First-principles data

At the r²SCAN+rVV10 level, TaCl$_{5}$/Ge(100)-(2×1) with OH and H on opposite ends of each dimer and every OH on the same side of the row (coverage 0.78 per nm², intact) (remark: a bond of the surface opens) shows a shortest bond from adsorbate Ta to surface O of 1.88 Å, a shortest donor-H-to-acceptor distance in O-H···Cl hydrogen bonds from the surface of 2.15 Å and a maximum adsorption-induced Ta–Cl bond length change of 0.257 Å.